[PBEsol on HSE06 geometries] aluminum nitride (AlN), N-site C, charge 0, spin 1/2, about Cs symmetry, nucleus: Al with 3 N at 1.87 to 1.89 Å and 1 C at 2.03 Å, 2.03 Å from the atom with the most spin: ²⁷Al nuclear quadrupole coupling constant (NQCC) = 7.27 MHz, spin density integrated over the atom's Voronoi cell = 0.068 electrons
[PBEsol on HSE06 geometries] alpha-aluminium oxide, Al-site Zr, charge 0, spin 1/2, about C1 symmetry, nucleus: Al with 6 O at 1.84 to 1.97 Å, 3.57 Å from the atom with the most spin (remark: the sign means little, as η is near 1): ²⁷Al nuclear quadrupole coupling constant (NQCC) = 2.42 MHz